formula, system, theory, remark, result
bare ruthenium(0001), "reaction [C5H14NSi]* + Hf(NMe2)4 → NMe2* + [C5H14NSi]Hf(NMe2)3* (Hf(NMe2)4 = tetrakis(dimethylamido)hafnium) at a full inhibitor layer of (dimethylamino)trimethylsilane (bound by SiMe3(NMe2) → SiC5H14N* + ½ H2; 1.9 per nm²), in-plane cell area 1.57 nm²", r²SCAN+rVV10, not checked against measurements, "reaction energy before product desorption, relative to the separated reactants 0.12 eV"
Mo(110) bearing 0.9 terrace O per nm², "etch step *Mo + *O → MoO(g) (the Mo is an adatom, and takes O from the terrace), 1.12 nm² slab cell", RPBE//r²SCAN+rVV10, not checked against measurements; the open-shell product is less sure, ΔE to the separated products 5.57 eV; ΔE_des of the gaseous product 5.08 eV